With r2SCAN meta-GGA, we obtain for YRhCu2 (space group I4/mmm) a wavelength (dip in reflectance) of 440 nm and a reflectance (dip in reflectance) of 47 %. Calculations on Rb3VF6 (space group P-1) with HSE06 hybrid DFT yield a calculated band gap of 3.7 eV.